With PBE0-D3(BJ) on r²SCAN+rVV10 geometries, we obtain for the reaction Mg-O + HF → Mg-F + H-O of one molecule with one Mg-O bond in non-crystalline CaMgSi2O6 (at one 1.91 Å bond picked for a low product, with the attacked Mg bonded to 5 O, and the leaving O to 1 Si, 1 Mg and 1 Ca at angles of 98° and 123° to the bond) (remark: a learned potential made the glass; the molecule falls apart with no barrier; the attacked bond doesn't fully break) a calculated cell bandgap at the Γ point after the reaction of 6.52 eV. With PBE0-D3(BJ) on r²SCAN+rVV10 geometries, we obtain for the reaction Ga-O + H2O → Ga-OH + H-O of one molecule with one Ga-O bond in non-crystalline InGaZnO4 (at one 2.13 Å bond picked for a low transition state, with the attacked Ga bonded to 5 O, and the leaving O to 2 Zn, 1 In and 1 Ga at angles of 93°, 121° and 129° to the bond) (remark: a learned potential made the glass; the molecule falls apart with no barrier) a calculated cell bandgap at the Γ point after the reaction of 3.27 eV. With r²SCAN+rVV10, we obtain for the reaction W-O + HBr → W-Br + H-O of one molecule with one W-O bond in amorphous WO3 (at one 1.69 Å bond picked as typical, with the attacked W bonded to 5 O, and the leaving O to 1 W) (remark: a learned potential made the glass; its cells are open ones, with large voids; the attacked bond doesn't fully break) a calculated transition-state band gap at Γ of 0.77 eV and a calculated cell bandgap at the Γ point after the reaction of 1.73 eV. With PBE0-D3(BJ) on r²SCAN+rVV10 geometries, we obtain for the reaction Ta-O + H2S → Ta-SH + H-O of one molecule with one Ta-O bond in amorphous Ta2O5 (at one 2.02 Å bond picked as typical, with the attacked Ta bonded to 6 O, and the leaving O to 2 Ta at an angle of 167° to the bond) (remark: a learned potential made the glass; the attacked bond doesn't fully break) a calculated transition-state band gap at Γ of 4.34 eV and a calculated cell bandgap at the Γ point after the reaction of 4.72 eV.